Relaxed structures from a DFT study of these cases:
- the sublimation Ni2(C8H20O4Sb)4(s) → Ni2(C8H20O4Sb)4(g); molecular crystal
- the sublimation 1/2 Ni2(C8H20O4Sb)4(s) → NiC16H40O8Sb2(g); molecular crystal
- solid Ni2(C8H20O4Sb)4; molecular crystal
- gaseous Ni2(C8H20O4Sb)4
- gaseous NiC16H40O8Sb2, the monomer of Ni2(C8H20O4Sb)4

They can include metastable forms, forms that only their symmetry keeps from distorting, and reference structures, such as a clean host or a free molecule. Many lattices were held, and may come from another functional.

The crystal (Ni2(C8H20O4Sb)4), relaxed in rev-vdW-DF2 with the lattice free:
{"group": "P-1", "cell": {"a": 9.064, "b": 12.021, "c": 12.497, "alpha": 63.91, "beta": 80.36, "gamma": 88.98}, "sites": [["C", "2i", 0.0316, 0.0145, 0.3353], ["C", "2i", 0.0379, 0.3864, 0.4388], ["C", "2i", 0.0825, 0.2915, 0.391], ["C", "2i", 0.1405, 0.6411, 0.0515], ["C", "2i", 0.1672, 0.8586, 0.1589], ["C", "2i", 0.1958, 0.0128, 0.3478], ["C", "2i", 0.2766, 0.3885, 0.9267], ["C", "2i", 0.28, 0.2481, 0.9875], ["C", "2i", 0.304, 0.6208, 0.0654], ["C", "2i", 0.3203, 0.9174, 0.0871], ["C", "2i", 0.3539, 0.9917, 0.7745], ["C", "2i", 0.3562, 0.7149, 0.6542], ["C", "2i", 0.3717, 0.6536, 0.386], ["C", "2i", 0.3718, 0.038, 0.6385], ["C", "2i", 0.4597, 0.3535, 0.6428], ["C", "2i", 0.4844, 0.3147, 0.325], ["H", "2i", 0.0093, 0.075, 0.6576], ["H", "2i", 0.0159, 0.5363, 0.6267], ["H", "2i", 0.0371, 0.9708, 0.5911], ["H", "2i", 0.0427, 0.6569, 0.4754], ["H", "2i", 0.0721, 0.6405, 0.1343], ["H", "2i", 0.0932, 0.5604, 0.044], ["H", "2i", 0.1367, 0.4253, 0.4549], ["H", "2i", 0.142, 0.217, 0.4552], ["H", "2i", 0.1478, 0.8648, 0.2456], ["H", "2i", 0.1626, 0.7585, 0.1825], ["H", "2i", 0.1648, 0.4182, 0.9493], ["H", "2i", 0.1652, 0.3373, 0.3049], ["H", "2i", 0.2103, 0.9337, 0.4336], ["H", "2i", 0.2324, 0.0992, 0.3488], ["H", "2i", 0.2542, 0.2113, 0.0869], ["H", "2i", 0.2686, 0.0037, 0.2724], ["H", "2i", 0.2795, 0.9999, 0.6149], ["H", "2i", 0.2976, 0.6361, 0.6517], ["H", "2i", 0.3067, 0.4262, 0.8275], ["H", "2i", 0.3136, 0.53, 0.1419], ["H", "2i", 0.3177, 0.649, 0.3152], ["H", "2i", 0.3235, 0.5758, 0.4734], ["H", "2i", 0.3299, 0.0162, 0.0656], ["H", "2i", 0.342, 0.9095, 0.0017], ["H", "2i", 0.3449, 0.7409, 0.3914], ["H", "2i", 0.3469, 0.8895, 0.8198], ["H", "2i", 0.3535, 0.6935, 0.082], ["H", "2i", 0.3561, 0.7955, 0.5654], ["H", "2i", 0.3582, 0.43, 0.9572], ["H", "2i", 0.3694, 0.6231, 0.9817], ["H", "2i", 0.3764, 0.1403, 0.5909], ["H", "2i", 0.3917, 0.22, 0.9623], ["H", "2i", 0.4069, 0.8693, 0.1407], ["H", "2i", 0.4079, 0.3579, 0.5665], ["H", "2i", 0.4204, 0.3357, 0.3964], ["H", "2i", 0.4259, 0.2351, 0.325], ["H", "2i", 0.4357, 0.4411, 0.6503], ["H", "2i", 0.4489, 0.0276, 0.7974], ["H", "2i", 0.4778, 0.0078, 0.6049], ["H", "2i", 0.4849, 0.3954, 0.2368], ["Ni", "2i", 0.0285, 0.9103, 0.9315], ["O", "2i", 0.0067, 0.1096, 0.2206], ["O", "2i", 0.0448, 0.9134, 0.0957], ["O", "2i", 0.0451, 0.7622, 0.6256], ["O", "2i", 0.1251, 0.7525, 0.9481], ["O", "2i", 0.1682, 0.1879, 0.9568], ["O", "2i", 0.2156, 0.0276, 0.8249], ["O", "2i", 0.2818, 0.7417, 0.7498], ["O", "2i", 0.3992, 0.2484, 0.7533], ["Sb", "2i", 0.0597, 0.7154, 0.8039], ["Sb", "2i", 0.1736, 0.2063, 0.7862]]}

A free molecule (32 C, 80 H, 2 Ni, 16 O and 4 Sb atoms), relaxed in rev-vdW-DF2:
134
pbc="F F F"
H -6.424 4.783 5.097
H -5.557 3.666 6.192
H -6.652 3.016 4.945
H -5.045 -1.559 6.919
H -3.826 -2.236 5.802
H -5.513 -2.039 5.262
H 6.424 -4.783 -5.097
H 5.557 -3.666 -6.192
H 6.652 -3.016 -4.945
H 5.045 1.559 -6.919
H 3.826 2.236 -5.802
H 5.513 2.039 -5.262
H -2.718 3.303 -6.443
H -1.078 3.005 -5.799
H -2.127 4.225 -5.031
H 2.718 -3.303 6.443
H 1.078 -3.005 5.799
H 2.127 -4.225 5.031
H -5.251 -2.828 0.429
H -3.563 -3.011 0.99
H -4.793 -2.355 2.096
H -2.265 4.364 2.864
H -0.835 4.03 1.853
H -0.631 4.536 3.554
H 5.251 2.828 -0.429
H 3.563 3.011 -0.99
H 4.793 2.355 -2.096
H 2.265 -4.364 -2.864
H 0.835 -4.03 -1.853
H 0.631 -4.536 -3.554
H -4.8 3.376 -0.956
H -4.743 1.696 -0.364
H -4.338 2.066 -2.067
H -1.354 -1.45 5.605
H -1.358 0.15 4.83
H 0.19 -0.704 5.134
H 1.354 1.45 -5.605
H 1.358 -0.15 -4.83
H -0.19 0.704 -5.134
H 4.8 -3.376 0.956
H 4.743 -1.696 0.364
H 4.338 -2.066 2.067
H -1.199 -4.162 0.093
H -1.238 -2.816 1.264
H 0.273 -3.202 0.411
H 1.199 4.162 -0.093
H 1.238 2.816 -1.264
H -0.273 3.202 -0.411
H -4.051 4.574 4.377
H -5.129 3.876 3.147
H -3.612 0.281 6.004
H -5.284 0.464 5.45
H 4.051 -4.574 -4.377
H 5.129 -3.876 -3.147
H 3.612 -0.281 -6.004
H 5.284 -0.464 -5.45
H -3.74 2.417 -4.357
H -2.676 1.193 -5.092
H 3.74 -2.417 4.357
H 2.676 -1.193 5.092
H -5.103 -0.365 0.604
H -3.837 -0.947 -0.484
H -1.749 2.428 4.326
H -0.276 2.058 3.394
H 5.103 0.365 -0.604
H 3.837 0.947 0.484
H 0.276 -2.058 -3.394
H 1.749 -2.428 -4.326
H -2.33 3.368 -1.317
H -2.717 3.001 0.393
H -2.045 -1.58 3.196
H -0.528 -2.508 3.502
H 2.045 1.58 -3.196
H 0.528 2.508 -3.502
H 2.33 -3.368 1.317
H 2.717 -3.001 -0.393
H -2.325 -2.191 -0.893
H -0.857 -2.616 -1.783
H 2.325 2.191 0.893
H 0.857 2.616 1.783
O -4.049 2.507 4.324
O -3.932 -0.285 4.021
O 4.049 -2.507 -4.324
O 3.932 0.285 -4.021
O -1.919 2.158 -3.379
O 1.919 -2.158 3.379
O -3.177 -0.332 1.391
O -2.038 1.664 2.412
O 3.177 0.332 -1.391
O 2.038 -1.664 -2.412
O -2.028 1.408 -0.674
O -0.354 -0.732 2.427
O 0.354 0.732 -2.427
O 2.028 -1.408 0.674
C -5.916 3.807 5.162
C -4.713 -1.587 5.869
C 5.916 -3.807 -5.162
C 4.713 1.587 -5.869
C -2.116 3.24 -5.523
C 2.116 -3.24 5.523
C -4.459 -2.374 1.048
C -1.251 3.936 2.868
C 4.459 2.374 -1.048
C 1.251 -3.936 -2.868
C -4.253 2.422 -1.028
C -0.864 -0.831 4.836
C 0.864 0.831 -4.836
C 4.253 -2.422 1.028
C -0.818 -3.15 0.308
C 0.818 3.15 -0.308
C -4.749 3.735 4.186
C -4.393 -0.186 5.376
C 4.749 -3.735 -4.186
C 4.393 0.186 -5.376
C -2.68 2.184 -4.586
C 2.68 -2.184 4.586
C -4.158 -0.956 0.578
C -1.293 2.486 3.325
C 4.158 0.956 -0.578
C 1.293 -2.486 -3.325
C -2.798 2.634 -0.643
C -0.986 -1.506 3.482
C 0.986 1.506 -3.482
C 2.798 -2.634 0.643
C -1.223 -2.221 -0.82
C 1.223 2.221 0.82
O -0.73 -0.87 -0.666
O 0.73 0.87 0.666
Sb -4.056 1.216 2.717
Sb 4.056 -1.216 -2.717
Sb -1.647 0.397 -2.4
Sb 1.647 -0.397 2.4
Ni -1.32 0.339 0.952
Ni 1.32 -0.339 -0.952

A free molecule (32 C, 80 H, 2 Ni, 16 O and 4 Sb atoms), relaxed in rev-vdW-DF2:
134
pbc="F F F"
H -6.203 3.904 6.273
H -7.164 3.202 4.946
H -6.984 4.977 5.074
H -5.23 -1.894 5.598
H -4.631 -1.389 7.205
H -3.488 -1.974 5.963
H 6.929 -4.876 -4.808
H 5.763 -4.178 -5.97
H 6.884 -3.11 -5.086
H 6.325 0.359 -6.42
H 5.933 1.378 -5.004
H 6.474 -0.309 -4.775
H -2.819 3.776 -6.039
H -1.153 3.293 -5.608
H -2.016 4.494 -4.613
H 2.53 -3.289 6.373
H 0.93 -2.733 5.806
H 1.674 -4.186 5.087
H -4.254 -2.254 2.453
H -4.62 -2.903 0.824
H -2.925 -2.736 1.363
H -2.793 4.818 2.814
H -1.182 4.543 2.102
H -1.332 5.352 3.686
H 5.476 2.267 -0.191
H 4.221 2.707 -1.389
H 5.456 1.498 -1.804
H 2.334 -4.396 -3.7
H 0.842 -4.296 -2.717
H 0.739 -4.33 -4.497
H -4.195 2.095 -1.835
H -4.536 3.368 -0.642
H -4.559 1.659 -0.139
H 0.332 -0.403 4.963
H -1.261 -0.813 5.635
H -1.105 0.602 4.562
H 1.349 1.794 -5.632
H 1.322 0.105 -5.071
H -0.209 1.035 -5.224
H 4.111 -4.071 0.774
H 4.438 -2.428 0.164
H 3.992 -2.68 1.879
H -2.124 -4.08 -1.485
H -1.742 -2.937 -2.797
H -2.917 -2.489 -1.526
H 1.266 4.057 -0.118
H 1.869 2.593 -0.948
H 0.137 2.987 -0.997
H -4.545 4.792 4.588
H -5.496 4.055 3.277
H -3.431 0.552 6.166
H -5.162 0.619 5.791
H 4.656 -4.806 -3.788
H 5.758 -3.709 -2.923
H 3.843 0.536 -6.152
H 4.377 -1.145 -5.86
H -3.697 2.75 -3.952
H -2.824 1.536 -4.919
H 3.543 -2.772 4.166
H 2.771 -1.317 4.842
H -4.919 -0.429 0.882
H -3.61 -0.864 -0.231
H -2.238 3.247 4.702
H -0.623 2.964 3.994
H 4.546 -0.043 -0.022
H 3.309 1.165 0.388
H 0.41 -1.983 -3.682
H 1.909 -2.125 -4.635
H -2.089 3.245 -1.09
H -2.433 2.788 0.61
H -2.147 -1.286 3.353
H -0.714 -2.329 3.686
H 2.091 1.585 -3.24
H 0.595 2.581 -3.383
H 1.71 -3.481 1.164
H 2.168 -3.216 -0.551
H 0.088 -3.04 -1.099
H -1.046 -2.621 0.204
H 1.722 2.32 1.566
H -0.028 2.626 1.492
O -4.521 2.721 4.582
O -3.924 -0.027 4.222
O 4.345 -2.794 -4.186
O 3.783 -0.016 -4.195
O -1.813 2.244 -3.214
O 1.74 -2.258 3.263
O -3.017 -0.002 1.562
O -2.165 2.149 2.92
O 3.066 0.281 -1.472
O 2.128 -1.901 -2.566
O -1.871 1.234 -0.592
O -0.442 -0.797 2.325
O 0.4 0.675 -2.564
O 1.881 -1.503 0.516
C -6.468 4.012 5.21
C -4.406 -1.389 6.126
C 6.266 -4.018 -5.004
C 5.873 0.359 -5.415
C -2.136 3.571 -5.199
C 1.882 -3.183 5.488
C -3.923 -2.273 1.403
C -1.748 4.557 3.047
C 4.822 1.878 -0.987
C 1.329 -3.955 -3.644
C -4.051 2.389 -0.784
C -0.75 -0.422 4.741
C 0.856 1.091 -4.941
C 3.804 -3.015 0.848
C -1.969 -3.014 -1.722
C 1.035 3.008 -0.365
C -5.214 3.94 4.349
C -4.242 0.034 5.618
C 5.234 -3.864 -3.895
C 4.427 -0.113 -5.474
C -2.689 2.462 -4.316
C 2.561 -2.328 4.429
C -3.893 -0.858 0.841
C -1.676 3.207 3.752
C 3.92 0.772 -0.448
C 1.418 -2.439 -3.698
C -2.576 2.5 -0.443
C -1.068 -1.297 3.544
C 1.026 1.576 -3.513
C 2.336 -2.883 0.484
C -0.83 -2.471 -0.872
C 0.825 2.225 0.917
O -0.559 -1.08 -1.085
O 0.586 0.814 0.675
Sb -4.099 1.52 2.975
Sb 4.095 -1.346 -2.747
Sb -1.607 0.351 -2.457
Sb 1.596 -0.496 2.264
Ni -1.256 0.315 0.991
Ni 1.298 -0.449 -1.145

A free molecule (16 C, 40 H, 1 Ni, 8 O and 2 Sb atoms, net moment 2 μB), relaxed in rev-vdW-DF2:
67
pbc="F F F"
H 3.193 -4.655 5.504
H 3.034 -2.88 5.64
H 4.181 -3.582 4.47
H 3.982 2.014 2.762
H 3.042 2.008 1.244
H 4.636 1.214 1.304
H -3.929 5.708 -0.117
H -3.663 4.235 0.861
H -2.292 5.31 0.48
H -1.504 3.764 -5.22
H -2.072 2.081 -5.42
H -2.813 3.136 -4.187
H 2.708 0.246 -3.052
H 1.062 0.387 -2.372
H 2.493 0.481 -1.29
H -0.912 -4.195 2.528
H -2.203 -3.45 1.544
H -2.264 -3.348 3.326
H 0.25 2.619 2.301
H -0.727 1.15 2.562
H -1.447 2.578 1.751
H -1.906 -2.837 -4.5
H -1.071 -1.298 -4.109
H -0.67 -2.794 -3.213
H 1.115 -3.897 4.353
H 2.269 -4.565 3.175
H 2.141 0.312 2.886
H 3.731 -0.473 2.954
H -2.56 4.762 -1.974
H -3.899 3.664 -1.57
H -0.645 3.186 -2.915
H 0.125 2.181 -4.171
H 3.051 -1.906 -1.806
H 1.652 -2.006 -2.906
H -0.176 -1.913 3.304
H -1.492 -1.163 2.353
H 0.845 0.85 0.62
H 0.127 2.284 -0.179
H -3.397 -1.351 -3.15
H -2.981 -2.813 -2.219
O 2.073 -2.468 3.192
O 2.73 -0.626 1.113
O -1.982 3.072 -0.927
O -1.232 1.178 -3.031
O 1.203 -1.896 -0.891
O 0.033 -1.971 1.247
O -1.068 0.572 -0.066
O -2.049 -1.065 -1.616
C 3.193 -3.71 4.936
C 3.718 1.414 1.877
C -3.227 4.884 0.085
C -1.865 2.871 -4.683
C 2.075 -0.004 -2.185
C -1.593 -3.331 2.453
C -0.533 1.978 1.863
C -1.486 -2.224 -3.686
C 2.101 -3.717 3.877
C 3.06 0.113 2.302
C -2.945 4.089 -1.181
C -0.834 2.401 -3.667
C 2.032 -1.512 -1.993
C -0.81 -2.03 2.41
C -0.071 1.454 0.517
C -2.56 -1.89 -2.662
Ni -0.546 -1.295 -0.526
Sb 2.048 -2.489 1.149
Sb -2.479 1.159 -1.465

A free molecule (16 C, 40 H, 1 Ni, 8 O and 2 Sb atoms, net moment 2 μB), relaxed in rev-vdW-DF2:
67
pbc="F F F"
H -4.469 -5.373 2.992
H -3.771 -3.985 3.876
H -2.705 -5.086 2.965
H 0.545 -4.604 3.781
H 1.461 -4.339 2.268
H -0.226 -4.914 2.203
H 5.164 5.063 -0.968
H 5.157 3.328 -1.396
H 4.081 4.461 -2.255
H 2.841 2.009 -4.801
H 1.076 2.291 -4.757
H 2.172 3.28 -3.749
H 2.422 -0.79 -1.118
H 2.073 -2.198 -0.078
H 3.001 -2.408 -1.6
H -1.51 1.164 2.133
H -2.078 -0.397 2.818
H -3.123 1.047 2.897
H 2.418 1.225 3.188
H 0.716 1.768 3.163
H 1.98 2.725 2.333
H -3.382 1.791 -3.752
H -2.033 0.742 -3.239
H -3.472 0.915 -2.196
H -4.869 -3.273 1.715
H -3.77 -4.343 0.814
H 0.67 -2.155 3.262
H -1.018 -2.726 3.155
H 2.805 4.87 -0.131
H 3.897 3.776 0.749
H 2.776 1.255 -2.397
H 1.706 0.248 -3.423
H 0.648 -3.197 -1.882
H 0.968 -1.801 -2.932
H -3.312 1.065 0.401
H -3.876 -0.5 1.081
H 1.075 -0.126 1.528
H 2.346 0.842 0.71
H -1.474 3.153 -2.901
H -2.918 3.365 -1.873
O -2.895 -2.662 1.729
O -0.034 -2.302 1.353
O 2.659 2.825 -0.607
O 0.711 1.553 -2.206
O -0.236 -1.431 -1.293
O -2.07 -0.519 0.066
O 0.36 1.49 0.513
O -1.427 2.229 -1.014
C -3.69 -4.594 2.962
C 0.471 -4.249 2.74
C 4.524 4.22 -1.276
C 1.992 2.268 -4.148
C 2.172 -1.862 -1.12
C -2.383 0.512 2.279
C 1.641 1.703 2.57
C -2.798 1.451 -2.881
C -3.853 -3.715 1.73
C -0.018 -2.809 2.694
C 3.438 3.96 -0.242
C 1.866 1.261 -3.019
C 0.873 -2.11 -1.873
C -3.001 0.154 0.94
C 1.419 0.898 1.303
C -2.146 2.635 -2.183
Ni -0.588 0.404 -0.936
Sb -1.608 -2.527 0.135
Sb 0.63 3.049 -0.802

A free molecule (16 C, 40 H, 1 Ni, 8 O and 2 Sb atoms, net moment 2 μB), relaxed in rev-vdW-DF2:
67
pbc="F F F"
H 1.616 -5.926 3.364
H 1.039 -4.334 3.934
H 2.488 -4.437 2.901
H 3.691 -1.263 3.073
H 4.095 -0.882 1.373
H 3.399 -2.47 1.797
H 4.146 3.231 -1.256
H 3.529 2 -2.397
H 2.771 3.611 -2.332
H -2.192 1.405 -5.121
H -3.262 1.147 -3.714
H -2.323 2.654 -3.858
H 3.409 -0.322 -1.372
H 3.57 -2.037 -1.824
H 4.131 -0.776 -2.946
H -2.173 -0.256 1.574
H -1.3 -1.621 2.356
H -3.084 -1.638 2.248
H -1.008 3.044 3.613
H -2.352 2.337 2.669
H -1.472 3.752 2.042
H -5.72 1.942 0.662
H -4.524 3.015 1.446
H -5.411 3.576 0.007
H -0.367 -5.23 2.034
H 1.079 -5.278 0.998
H 1.958 0.243 2.049
H 1.25 -1.345 2.483
H 2 3.16 0.016
H 2.742 1.543 -0.039
H -0.175 1.318 -3.618
H -1.126 -0.181 -3.481
H 1.935 -1.705 -3.704
H 1.827 0.031 -3.317
H -2.947 -1.802 -0.243
H -2.083 -3.154 0.547
H -0.28 0.935 2.487
H 0.63 2.331 1.857
H -3.378 1.253 0.055
H -4.283 1.796 -1.378
O 0.378 -3.368 1.533
O 1.573 -0.966 0.446
O 1.093 1.781 -1.274
O -1.297 1.055 -1.87
O 0.877 -1.227 -2.003
O -0.911 -1.705 -0.375
O -0.827 1.489 0.6
O -2.874 3.148 -0.677
C 1.491 -4.867 3.084
C 3.372 -1.393 2.026
C 3.237 2.82 -1.724
C -2.299 1.567 -4.037
C 3.349 -1.028 -2.211
C -2.158 -1.344 1.725
C -1.359 2.806 2.596
C -4.941 2.7 0.477
C 0.608 -4.735 1.85
C 1.973 -0.837 1.823
C 2.26 2.318 -0.668
C -1.149 0.905 -3.296
C 1.976 -0.972 -2.874
C -2.079 -2.061 0.389
C -0.376 1.871 1.912
C -3.849 2.135 -0.418
Ni 0.145 0.112 -0.697
Sb 0.845 -2.722 -0.372
Sb -0.904 2.85 -0.951

A free molecule (16 C, 40 H, 1 Ni, 8 O and 2 Sb atoms), relaxed in rev-vdW-DF2:
67
pbc="F F F"
H 3.803 -5.519 4.181
H 2.717 -4.353 4.989
H 4.168 -3.77 4.134
H 2.599 0.974 5.37
H 2.345 1.856 3.837
H 3.791 0.836 4.047
H -2.945 6.651 -1.036
H -2.101 5.593 0.132
H -1.249 6.166 -1.325
H -2.063 2.286 -5.855
H -3.397 1.229 -5.307
H -3.227 2.872 -4.633
H 2.54 -0.005 -3.703
H 1.207 0.805 -2.831
H 2.904 1.139 -2.383
H -0.152 -4.607 1.401
H -1.482 -4.091 0.327
H -1.785 -4.353 2.068
H 1.019 3.377 1.567
H 0.446 1.697 1.754
H -0.709 3.014 1.343
H -2.61 -2.901 -2.428
H -1.755 -1.372 -2.781
H -1.026 -2.577 -1.67
H 1.761 -5.161 2.795
H 3.2 -4.543 1.95
H 0.884 -0.203 3.98
H 2.331 -1.219 4.156
H -2.856 4.851 -2.768
H -3.677 4.267 -1.304
H -1.071 2.223 -3.546
H -1.195 0.581 -4.241
H 3.184 -1.242 -1.636
H 1.5 -1.598 -2.096
H -0.279 -2.439 2.637
H -1.601 -1.881 1.577
H 1.593 1.99 -0.44
H 0.434 3.292 -0.892
H -3.641 -1.021 -1.179
H -2.931 -2.201 -0.055
O 1.913 -3.097 2.781
O 2.082 -0.28 2.292
O -1.717 3.559 -1.621
O -2.59 0.99 -2.779
O 1.771 -0.367 -0.414
O 0.241 -2.028 0.654
O -0.321 1.377 -0.855
O -1.944 -0.381 -0.215
C 3.357 -4.514 4.109
C 2.718 0.919 4.276
C -2.221 5.826 -0.937
C -2.67 1.989 -4.984
C 2.205 0.358 -2.719
C -1.053 -3.979 1.334
C 0.311 2.626 1.18
C -1.969 -2.113 -1.998
C 2.542 -4.376 2.832
C 1.96 -0.276 3.724
C -2.69 4.598 -1.703
C -1.782 1.447 -3.877
C 2.173 -0.796 -1.73
C -0.717 -2.53 1.632
C 0.578 2.381 -0.294
C -2.683 -1.45 -0.829
Ni -0.086 -0.38 -0.216
Sb 2.306 -1.894 1.176
Sb -2.388 1.748 -0.957

A free molecule (16 C, 40 H, 1 Ni, 8 O and 2 Sb atoms), relaxed in rev-vdW-DF2:
67
pbc="F F F"
H 5.409 -3.775 -4.129
H 4.493 -4.637 -2.859
H 5.588 -3.303 -2.414
H 5.178 -1.544 1.738
H 5.444 -2.024 0.038
H 5.545 -3.247 1.33
H -4.4 2.843 5.652
H -3.159 1.573 5.442
H -2.719 3.29 5.245
H -3.611 5.329 -0.34
H -4.551 4.069 -1.189
H -4.717 4.265 0.576
H -0.233 2.184 -1.884
H 0.918 3.52 -2.175
H 1.294 1.871 -2.748
H -0.773 -2.894 -0.032
H 0.893 -3.502 -0.274
H -0.47 -4.282 -1.121
H 0.884 -0.27 3.848
H 0.743 -0.981 2.216
H -0.711 -0.8 3.256
H -3.241 -0.337 -3.331
H -2.808 1.003 -2.226
H -1.538 -0.093 -2.85
H 3.036 -3.006 -4.125
H 4.119 -1.679 -3.644
H 3.101 -2.982 1.805
H 3.357 -3.409 0.089
H -4.238 3.437 3.23
H -4.648 1.718 3.426
H -2.336 3.542 0.893
H -2.14 3.376 -0.875
H 1.052 2.774 0.201
H 2.585 2.433 -0.642
H -0.838 -2.216 -2.486
H 0.84 -2.797 -2.654
H 0.975 1.493 2.062
H -0.468 1.725 3.107
H -3.855 -0.853 -0.96
H -2.664 -2.011 -1.58
O 2.999 -2.568 -2.098
O 2.785 -1.437 0.524
O -2.667 2.141 2.843
O -3.401 1.978 -0.017
O 1.448 0.786 -0.193
O 0.601 -1.074 -1.559
O -0.841 1.038 1.208
O -1.972 -0.651 -0.178
C 4.873 -3.653 -3.174
C 5.009 -2.342 1
C -3.512 2.548 5.071
C -4.005 4.302 -0.263
C 0.834 2.448 -1.93
C -0.072 -3.316 -0.768
C 0.243 -0.334 2.954
C -2.58 -0.036 -2.501
C 3.722 -2.668 -3.322
C 3.522 -2.625 0.847
C -3.839 2.467 3.588
C -2.872 3.314 -0.046
C 1.512 2.161 -0.596
C 0.107 -2.379 -1.948
C 0.02 1.055 2.385
C -2.804 -0.949 -1.304
Ni -0.23 -0.004 -0.237
Sb 2.688 -0.703 -1.317
Sb -2.904 0.698 1.415

A free molecule (16 C, 40 H, 1 Ni, 8 O and 2 Sb atoms), relaxed in rev-vdW-DF2:
67
pbc="F F F"
H 4.624 -2.572 -0.167
H 2.94 -3.027 0.208
H 3.895 -2.093 1.393
H 0.414 -1.791 4.951
H 1.784 -2.923 4.819
H 0.181 -3.384 4.178
H -4.892 -3.013 -4.368
H -3.175 -2.975 -4.864
H -3.642 -3.766 -3.337
H -3.664 0.201 2.002
H -3.608 1.795 1.197
H -4.71 0.532 0.59
H -1.694 2.575 2.976
H -1.723 1.967 4.657
H -0.338 2.936 4.076
H 2.754 2.432 -2.427
H 4.173 1.833 -1.527
H 4.093 3.546 -2.02
H 0.657 -3.879 -2.076
H 1.636 -2.484 -2.607
H 0.005 -2.755 -3.297
H -1.02 4.613 -0.311
H -1.81 3.01 -0.234
H -0.163 3.22 0.424
H 2.994 -1.104 -1.396
H 4.006 -0.166 -0.278
H 0.356 -1.58 2.434
H 1.693 -2.742 2.311
H -4.386 -1.531 -2.418
H -3.899 -0.755 -3.942
H -2.73 -0.888 -0.05
H -1.625 0.39 0.547
H -1.123 0.117 3.092
H 0.257 0.49 4.149
H 2.195 3.966 -0.484
H 3.558 3.281 0.429
H 0.558 -2.063 -0.338
H -1.047 -2.318 -1.092
H -1.004 3.437 -2.538
H 0.635 3.782 -1.952
O 2.001 -0.463 0.299
O 2.217 -0.91 3.134
O -2.333 -1.528 -2.76
O -2.735 0.893 -1.154
O 0.394 1.164 2.159
O 1.974 2.012 0.158
O -0.038 -0.585 -1.627
O 0.047 1.801 -1.925
C 3.695 -2.235 0.32
C 0.886 -2.547 4.306
C -3.857 -2.917 -4.003
C -3.717 0.713 1.027
C -1.074 2.169 3.79
C 3.498 2.692 -1.658
C 0.612 -2.82 -2.382
C -0.85 3.525 -0.378
C 3.222 -0.947 -0.33
C 1.257 -1.955 2.955
C -3.667 -1.605 -3.259
C -2.624 0.204 0.103
C -0.377 0.896 3.34
C 2.805 3.051 -0.352
C -0.014 -1.993 -1.275
C -0.271 3.184 -1.743
Ni 1.032 0.745 -0.796
Sb 2.335 0.771 2.023
Sb -1.573 0.37 -2.68
